Computed values

When oxygen vacancy near the a-SiO₂/a-InGaZnO₄ interface (a-InGaZnO₄ side, 1.2 Å from interface 2, site with 3 In nearest neighbors) is calculated with TASK (remark: one site in one model; a metastable level in HSE06; includes a wider rearrangement of the stack; not converged with the cell's size; a lower structure may be missing; the same calculation in HSE06 missed its lab check), the +2/+1 trap level above the valence band edge of amorphous InGaZnO₄ is 1.02 eV.